Calculated properties

With SCAN, we obtain for RbZn2BO3F2 in R32 a computed smallest direct gap of 4.405 eV.